Simulation summary

| compound | space group | case | theory | remark | result |
|---|---|---|---|---|---|
| orthorhombic SnPbSSe | Pmc21 | - | rVV10 | - | heat of formation -0.57 eV atom⁻¹ |
| orthorhombic Ag5AuIn2 | C222 | uniaxially strained by +1.6% along [010] | GGA-PBEsol | - | σ_uniaxial (tensile > 0) 1.016 GPa |
| orthorhombic TaHfW2N4 | Pmm2 | Pmm2 configuration, 44% heteroatomic pairs | r²SCAN | - | a 2.935 Å; b 5.757 Å; unit-cell parameter c 5.063 Å; D_calc 15.20 g/cm3; mean nearest-neighbour (NN) spacing 2.199 Å |
| orthorhombic Ag6Cu6Sn3Sb | Pmm2 | under biaxial strain of -4.5% in the (001) plane | GGA-PBEsol | - | average in-plane stress (tensile positive) -5.101 GPa |
| beta-LaSc3B4O12 | R32 | -3% uniaxial strain along [1-100] | HSE | - | calculated direct gap E_g,dir 6.591 eV |
| hexagonal PbCdSe2 | P-6m2 | - | LDA | doubtful: it includes the strain energy of another functional's geometry | heat of formation -0.20 eV atom⁻¹ |
| HfSiCSn | P3m1 | - | GGA-PBE | - | volume per atom 19.0 Å³ per atom |
| rhombohedral CoFe | R-3m | - | GGA-PBE | doubtful: it includes the strain energy of another functional's geometry | heat of formation 0.10 eV atom⁻¹ |